Computed values

MACE-MPA-0 (machine-learned potential) gives GaIn2PAs2 (#156) an elastic stiffness constant C44 of 21.91 GPa, a ν_H of 0.313, a H_V (empirical estimate) of 3.761 GPa, a speed of sound (longitudinal, polycrystalline) of 4.286 km s⁻¹, a S-wave velocity of the polycrystalline material of 2.238 km s⁻¹ and a Debye temperature Θ_D from the average sound velocity of 249.3 K.
PET-MAD-S 1.6 (machine-learned potential) gives Al2Ga2Sb3As (#42) a G_Hill of 30.64 GPa, a VRH Young's modulus of 77.26 GPa, a highest Γ-point phonon frequency of the simulation cell of 339.1 1/cm and an energy of mixing ΔE_mix (reference states: GaAlAs2 and GaAlSb2, both in space group P-4m2) of 14.58 meV/atom.